{"formula": "an isolated pair of neutral Mn and Zn atoms", "case": "lowest electronic state found, spin-unrestricted", "xc": "scalar-relativistic r2SCAN", "spin-squared expectation value ⟨S²⟩ at 0.25 Å": 0.75, "spin-squared expectation value ⟨S²⟩ at 0.3 Å": 0.76, "spin-squared expectation value ⟨S²⟩ at 0.35 Å": 0.76, "spin-squared expectation value ⟨S²⟩ at 0.4 Å": 0.75, "spin-squared expectation value ⟨S²⟩ at 0.45 Å": 0.75, "spin-squared expectation value ⟨S²⟩ at 0.5 Å": 0.91}
{"formula": "reaction Al(Me-amd)(CH3)* → Al(Me-amd)* + CH3* on Co(0001)", "case": "Me-amd: N,N'-dimethylacetamidinate", "xc": "optB88-vdW//rev-vdW-DF2", "remark": "this method puts whole depositions too far uphill", "ΔE of reaction with adsorbates at infinite separation [eV]": 0.03}
{"formula": "adsorbed CH3CH(CH2)OH on Ru(0001)", "xc": "rev-vdW-DF2", "remark": "this method missed its lab check", "formation energy w.r.t. CH4(g) + H2O(g) + H2(g) [eV]": 1.60}
{"formula": "AlN(0001), with OH on three in four of the top Al atoms and H2O on the rest", "case": "etch step *Al + *OH + HF(g) + NH3(g) → *Al-F + H2O(g) + NH3(g) (HF turning OH into H2O, with NH3 as the proton's relay), 1.00 nm² cell", "xc": "r2SCAN+rVV10", "remark": "other bonds change too; the polar slab has an unscreened field; the saddle covers only a later part of the step; the surface is metastable, as it has a lower form", "Al-F distance at the transition state (a bond that the reaction forms) [Å]": 2.84, "N-H distance at the transition state (a bond that the reaction forms) [Å]": 1.01, "O-H distance at the transition state (a bond that the reaction forms) [Å]": 1.02, "scissile F–H bond length in the transition structure [Å]": 2.75, "scissile N–H bond length in the transition structure [Å]": 1.68, "scissile O–Al bond length in the transition structure [Å]": 1.81}
{"formula": "decomposition of adsorbed SiH3N(C(CH3)(NCH(CH3)2))(CH(CH3)2) to adsorbed SiH2N(C(CH3)(NCH(CH3)2))(CH(CH3)2) and an adsorbed hydrogen atom on the silicon-terminated (111) surface of CoSi2", "xc": "harmonic transition-state theory on r2SCAN+rVV10//rev-vdW-DF2", "remark": "the same calculation in rev-vdW-DF2 missed its lab check on barriers", "decadic logarithm of the forward rate coefficient in s⁻¹ at 200 °C": 9.2, "decadic logarithm of the forward rate coefficient in s⁻¹ at 300 °C": 9.7, "decadic logarithm of the forward rate coefficient in s⁻¹ at 400 °C": 10.0, "log10(k_rev/s⁻¹) at 300 °C, per site at unit coverages": -4.9, "reactive sticking coefficient at 300 °C (log10)": -0.4}
{"formula": "pristine amorphous HfO2", "case": "reaction aniline → NHPh* + H* (by N-H scission), lateral cell area 1.19 nm², under 10 Pa of gas", "xc": "transition-state theory on HSE06-D3(BJ)//r2SCAN+rVV10", "remark": "r2SCAN+rVV10 missed its lab check on sticking probabilities; one patch of a glass that a learned potential made; the product can fall back, so it assumes a further step that takes 1 s", "log10 of net reaction events per site per second at 150 °C, disregarding competing reactions": -0.4, "log10 of net reaction events per site per second at 250 °C, disregarding competing reactions": -0.3, "log10 of net reaction events per site per second at 350 °C, disregarding competing reactions": -0.1, "log10 of net reaction events per site per second at 450 °C, disregarding competing reactions": 0.0}
{"formula": "ZnTe", "sg": "F-43m", "case": "As on Zn's site", "experimental value": "ZnTe (F-43m): defect level above the valence band = 79 meV (for As, acceptor)", "xc": "DD-RSH-CAM", "remark": "spin-orbit coupling matters here, and is left out", "(+/0) level relative to the valence band maximum [eV]": 1.42, "(+/0) level's depth below the conduction band minimum [eV]": 1.39, "(0/-) level relative to the valence band maximum [eV]": 1.72, "(0/-) level's depth below the conduction band minimum [eV]": 1.09, "(-/3-) level relative to the valence band maximum [eV]": 2.36, "(-/3-) level's depth below the conduction band minimum [eV]": 0.45}
{"formula": "interstitial H in amorphous In-Ga oxide (In:Ga = 1:2)", "xc": "HISS", "remark": "a learned potential made the glass; not checked against measurements", "σ(Em,min) over sites, proton hop to another O, q = +1 [eV]": 0.42}
{"formula": "F replacing O in the TaN(001) / a-Al2O3 / TaN(001) stack", "case": "interface #1, 2.0 Å from the electrode's outermost atomic layer, first shell of 2 Al and 1 Ta, 8.0×10¹³/cm²", "xc": "r2SCAN meta-GGA", "remark": "one site in one model; only its sign was checked against measurements", "shift in electron barrier height (positive if the EWF increases) [eV]": -0.22}
{"formula": "reaction H2O* + O* → 2 OH* on Mo(110) precovered with 10.7 O per nm²", "case": "lateral cell area: 1.12 nm²", "xc": "optB88-vdW//rev-vdW-DF2", "remark": "the same calculation in rev-vdW-DF2 missed its lab check on clean surfaces' barriers; the layer has a lower arrangement that the search missed", "activation energy of the reverse reaction from the separately adsorbed products [eV]": 0.89, "ΔEa,app (covered − clean), with gas-phase reference states [eV]": 0.58}
{"formula": "amorphous In-Ga-Zn-O (In:Ga:Zn = 10:1:1)", "case": "O atom (bonded to 4 In at 2.09 to 2.26 Å), quenched sample no. 1, free of defects", "xc": "r2SCAN with semicore states", "remark": "such values missed their lab check; a learned potential made the glass", "¹⁷O C_Q [MHz]": -2.04}
{"formula": "hydroxylated (0001) surface of α-Al2O3 with a bridging OH density of 15.3 nm⁻²", "case": "In atom (bonded to 3 Cl, and to 2 O of the surface) of intact adsorbed InCl3, surface concentration Γ = 0.73 nm⁻²", "xc": "PBEsol ΔSCF on r2SCAN+rVV10 geometries", "remark": "its lab check passed, but had no case like this; its calibration, in a metal, may not carry over", "In 3d5/2 core ionization energy (relative to the vacuum level of the surface with no adsorbate, calibrated using one experimental peak) [eV]": 449.20}
{"formula": "CH3CH2CH2CH3 adsorbed on Ir(211)", "xc": "detailed balance with unit sticking on r2SCAN+rVV10//rev-vdW-DF2", "remark": "the same calculation in rev-vdW-DF2 missed its lab check on binding energies", "log₁₀ of the desorption rate coefficient in s⁻¹ at 200 °C": 6.5, "log₁₀ of the desorption rate coefficient in s⁻¹ at 300 °C": 8.0, "log₁₀ of the desorption rate coefficient in s⁻¹ at 400 °C": 9.1}
{"formula": "gaseous VCl3(OEt)", "xc": "PBE0-D3(BJ)", "d_min(V-Cl), central atom to ligand [Å]": 2.141, "maximum centre–ligand V–Cl bond distance [Å]": 2.155, "r(V-O) between the central atom and the ligand [Å]": 1.707, "q_IAO of the central V [e]": 1.27, "q_Bader(V), central atom [e]": 1.96}
{"formula": "Si", "case": "Au_i center, charge +1, atom: Si with 4 Si at 2.32 to 2.57 Å and 1 Au at 2.45 Å, 2.4 Å from the defect", "xc": "r2SCAN ΔSCF", "remark": "such values missed their lab check; one k-point can split like atoms by about 0.3 eV; the frozen core may make Si's shifts 10 to 20% too large", "EB(Si 2p) − EB(Si 2p, perfect crystal) [eV]": 0.60, "Si 2p BE shift due to initial-state effects, relative to the perfect lattice [eV]": 0.72, "final-state term of the Si 2p CLS (referenced to the defect-free bulk) [eV]": -0.12}
{"formula": "4H-SiC", "sg": "P63mc, No. 186", "case": "Cr_Si center, 4H polytype, charge +1, spin 1/2, on the hexagonal site of Si, about C1 symmetry, nucleus: Si with 4 C at 1.88 to 1.91 Å, 3.1 Å from the atom with the most spin, mean of 3 alike", "xc": "PBEsol on HSE06 geometries", "integrated spin magnetization in the atom's Voronoi volume [electrons]": 0.005}
{"formula": "AlF adsorbed on W(110)", "case": "lateral cell area: 1.14 nm²", "xc": "rev-vdW-DF2", "remark": "not checked against measurements; lies above a mixture of thinner and denser layers in rev-vdW-DF2", "ΔE_ads per adsorbate (mean, 3.5 nm^-2, negative = exothermic) [eV]": -3.00, "ΔE_ads per adsorbate (mean, 5.3 nm^-2, negative = exothermic) [eV]": -2.96}
{"formula": "low-density a-InGaZnO4 (ρ = 4.75 g/cm³)", "case": "In atom (bonded to 5 O and 1 H; to 6 O without the defect; 2.00 Å from the defect) at an O vacancy holding two H (charge 0; as two H on metals; the missing O was bonded to 2 In, 1 Ga and 1 Zn; nearest metals Zn at 2.0 Å, Ga at 2.4 Å, In at 2.5 Å, In at 2.5 Å and Ga at 3.3 Å)", "xc": "r2SCAN meta-GGA", "remark": "such values missed their lab check, which had only other elements; a learned potential made the glass", "¹¹⁵In NQCC (C_Q) [MHz]": -184, "electric-field-gradient (EFG) asymmetry η": 0.42}
{"formula": "a-SiO2 carrying 1.4 free OH nm⁻²", "case": "reaction Si* + TaCl5(g) → [1 Ta in Si's place, with 1 Cl adsorbed]* + SiCl4(g) at a top Si atom (originally bonded to 4 O), A = 1.45 nm² per surface cell", "xc": "rev-vdW-DF2//r2SCAN+rVV10", "remark": "not checked against measurements; one patch of a glass that a learned potential made; the site is in a strained three-membered ring; the surface is metastable, as it has a lower form", "ΔE of the conversion reaction [eV]": -0.18}
{"formula": "interstitial H in amorphous In-Ga-Zn oxide (In:Ga:Zn = 2:1:1)", "case": "171-atom sample no. 8, Fermi level at the conduction band minimum, against ½H2", "xc": "HISS", "remark": "a learned potential made the glass; the activation energy is too high, to judge by measurements", "combined formation (lowest) and long-range migration energy, E_f + Eb, in the +1 charge state [eV]": 0.49}
{"formula": "gaseous Rh(chd)⁻", "case": "anion of: (1,3-cyclohexadiene)rhodium", "xc": "ωB97M-V//ωB97X-D3(BJ)", "spin multiplicity of the lowest electronic state": 3}
{"formula": "beta-Si3N4", "case": "O_N–Si_N pair, charge -1, C1 symmetry, atom: the defect's O, with 2 Si as neighbours", "xc": "r2SCAN meta-GGA", "bond angle θ(Si-O-Si) [degrees]": 139}
{"formula": "Cu(111) whose terrace holds 1.1 Br atoms per nm²", "case": "etch step *Cu + *Br → CuBr(g) (the Cu is an adatom, and takes Br from the terrace), A = 0.88 nm² per surface cell", "xc": "transition-state theory on rev-vdW-DF2//r2SCAN+rVV10", "remark": "not checked against measurements; the products lie above the transition state", "log10 of the barrier-crossing rate constant in s⁻¹ at 25 °C": 10.7, "log10 of the barrier-crossing rate constant in s⁻¹ at 250 °C": 11.4, "log10 of the barrier-crossing rate constant in s⁻¹ at 600 °C": 11.8}
{"formula": "isolated neutral Fe–Sr atom pair", "case": "different orbitals for different spins, lowest state found", "xc": "scalar-relativistic PBE0", "remark": "unlike r2SCAN's", "net number of unpaired electrons at 0.7 Å": 2, "net number of unpaired electrons at 2.2 Å": 4}